Simulation summary

| Formula | Symmetry | Case | Theory | Remark | Result |
|---|---|---|---|---|---|
| C | Fd-3m | interstitial B, net spin 0 μB at charge +1 and 1 μB at charge 0, in a metastable form at charge +1 | HSE06 hybrid DFT | such values missed their lab check | reorganization energy in charge state +1, from the optimized geometry of charge state 0 0.18 eV; SHR in charge state +1, from the geometry of charge state 0 2.2; effective mode energy in charge state +1, one-dimensional +1/0 configuration coordinate 83 meV; reorganization energy in charge state 0, from the optimized geometry of charge state +1 0.13 eV; SHR in charge state 0, from the geometry of charge state +1 1.8; effective mode energy in charge state 0, one-dimensional +1/0 configuration coordinate 70 meV |
| HfZrO4 | Pc | Ti on Hf's site, net spin 2 μB at charge +2 and 1 μB at charge +1 | HISS | the same atoms are lower as another defect; such values missed their lab check | reorganization energy in charge state +2, from the optimized geometry of charge state +1 1.45 eV; SHR in charge state +2, from the geometry of charge state +1 37; effective mode energy in charge state +2, one-dimensional +2/+1 configuration coordinate 34 meV; reorganization energy in charge state +1, from the optimized geometry of charge state +2 1.48 eV; SHR in charge state +1, from the geometry of charge state +2 37; effective mode energy in charge state +1, one-dimensional +2/+1 configuration coordinate 35 meV |
| β-silicon nitride | #176 | oxygen-for-nitrogen substitution paired with a boron-for-silicon substitution, nitrogen site having 3 silicon neighbours, mean distance 1.74 Å, excess of spin-up over spin-down worth 1 μB at charge -1 and 0 μB at charge -2, charge -2 relaxed to a metastable form | r2SCAN meta-GGA | one charge is never the lowest (negative U); the pair isn't bound at some charges; such values missed their lab check | reorganization energy in charge state -1, from the optimized geometry of charge state -2 1.85 eV; SHR in charge state -1, from the geometry of charge state -2 35; effective mode energy in charge state -1, one-dimensional -1/-2 configuration coordinate 49 meV; reorganization energy in charge state -2, from the optimized geometry of charge state -1 1.23 eV; SHR in charge state -2, from the geometry of charge state -1 20; effective mode energy in charge state -2, one-dimensional -1/-2 configuration coordinate 56 meV |
| monoclinic HfO2 | P21/c | Sc on Hf's site next to a vacancy of O, on the O site with 3 Hf neighbours at a mean 2.08 Å, net spin 0 μB at charge +1 and 1 μB at charge 0, in a metastable form at charge 0 | HISS | such values missed their lab check | reorganization energy in charge state +1, from the optimized geometry of charge state 0 1.38 eV; SHR in charge state +1, from the geometry of charge state 0 41; effective mode energy in charge state +1, one-dimensional +1/0 configuration coordinate 29 meV; reorganization energy in charge state 0, from the optimized geometry of charge state +1 1.35 eV; SHR in charge state 0, from the geometry of charge state +1 39; effective mode energy in charge state 0, one-dimensional +1/0 configuration coordinate 30 meV |
| 4H-silicon carbide | - | silicon vacancy paired with a phosphorus-for-silicon substitution, h and k Si sites, moment 2 μB for q = +1 and 3 μB for q = 0, metastable structure for q = +1 | HISS | the same atoms are lower as another defect; may be a broken-symmetry spin state; the spin is unsure; such values missed their lab check | reorganization energy in charge state +1, from the optimized geometry of charge state 0 0.40 eV; SHR in charge state +1, from the geometry of charge state 0 6.0; effective mode energy in charge state +1, one-dimensional +1/0 configuration coordinate 58 meV; reorganization energy in charge state 0, from the optimized geometry of charge state +1 0.32 eV; SHR in charge state 0, from the geometry of charge state +1 5.1; effective mode energy in charge state 0, one-dimensional +1/0 configuration coordinate 54 meV |
| zincite (zinc oxide) | - | oxygen vacancy paired with a gallium-for-zinc substitution, total magnetic moment 0 μB for q = +3 and 1 μB for q = +2, metastable configuration at q = +3 | HSE06 hybrid DFT | one charge is never the lowest (negative U); the pair isn't bound at some charges; such values missed their lab check | reorganization energy in charge state +3, from the optimized geometry of charge state +2 1.29 eV; SHR in charge state +3, from the geometry of charge state +2 72; effective mode energy in charge state +3, one-dimensional +3/+2 configuration coordinate 16 meV; effective mode energy in charge state +2, one-dimensional +3/+2 configuration coordinate 19 meV |
| wurtzite gallium nitride | #186 | fluorine-for-nitrogen substitution paired with an arsenic-for-nitrogen substitution, total magnetic moment 0 μB for q = +2 and 1 μB for q = +1, metastable configuration at q = +2 | HISS | one charge is never the lowest (negative U); such values missed their lab check | reorganization energy in charge state +2, from the optimized geometry of charge state +1 1.56 eV |
| low quartz (silica) | - | copper interstitial defect paired with a boron-for-silicon substitution, total magnetic moment 1 μB for q = -1 and 0 μB for q = -2, metastable configuration at q = -2 | r2SCAN meta-GGA | one charge is never the lowest (negative U); such values missed their lab check | reorganization energy in charge state -1, from the optimized geometry of charge state -2 1.35 eV; SHR in charge state -1, from the geometry of charge state -2 31; effective mode energy in charge state -1, one-dimensional -1/-2 configuration coordinate 35 meV; reorganization energy in charge state -2, from the optimized geometry of charge state -1 1.46 eV; SHR in charge state -2, from the geometry of charge state -1 31; effective mode energy in charge state -2, one-dimensional -1/-2 configuration coordinate 40 meV |
| α-aluminum oxide | - | oxygen vacancy paired with a gallium-for-aluminum substitution, total magnetic moment 0 μB for q = +2 and 1 μB for q = +1, metastable configuration at q = +2 | r2SCAN meta-GGA | one charge is never the lowest (negative U); such values missed their lab check | reorganization energy in charge state +2, from the optimized geometry of charge state +1 1.52 eV; SHR in charge state +2, from the geometry of charge state +1 35; effective mode energy in charge state +2, one-dimensional +2/+1 configuration coordinate 36 meV; reorganization energy in charge state +1, from the optimized geometry of charge state +2 1.54 eV; SHR in charge state +1, from the geometry of charge state +2 36; effective mode energy in charge state +1, one-dimensional +2/+1 configuration coordinate 35 meV |
| diamond cubic silicon | #227 | fluorine interstitial defect paired with zinc at a substitutional site, overall spin moment 1 μB when the defect charge is 0, 0 μB when it is -1 | HISS | such values missed their lab check | reorganization energy in charge state 0, from the optimized geometry of charge state -1 0.21 eV; SHR in charge state 0, from the geometry of charge state -1 10; effective mode energy in charge state 0, one-dimensional 0/-1 configuration coordinate 20 meV; reorganization energy in charge state -1, from the optimized geometry of charge state 0 0.26 eV; SHR in charge state -1, from the geometry of charge state 0 11; effective mode energy in charge state -1, one-dimensional 0/-1 configuration coordinate 25 meV |
| A-lanthana | - | fluorine-for-oxygen substitution, 6-fold La-coordinated O site, mean distance 2.73 Å, total magnetic moment 0 μB for q = +1 and 1 μB for q = 0 | HISS | such values missed their lab check | reorganization energy in charge state +1, from the optimized geometry of charge state 0 1.08 eV; SHR in charge state +1, from the geometry of charge state 0 30; effective mode energy in charge state +1, one-dimensional +1/0 configuration coordinate 30 meV; effective mode energy in charge state 0, one-dimensional +1/0 configuration coordinate 28 meV |
| zirconium silicate (ZrSiO4) | #141 | silicon vacancy, overall spin moment 2 μB when the defect charge is 0, 1 μB when it is -1 | HISS | the same atoms are lower as another defect; such values missed their lab check | reorganization energy in charge state 0, from the optimized geometry of charge state -1 1.52 eV; SHR in charge state 0, from the geometry of charge state -1 38; effective mode energy in charge state 0, one-dimensional 0/-1 configuration coordinate 35 meV; reorganization energy in charge state -1, from the optimized geometry of charge state 0 1.75 eV; SHR in charge state -1, from the geometry of charge state 0 36; effective mode energy in charge state -1, one-dimensional 0/-1 configuration coordinate 44 meV |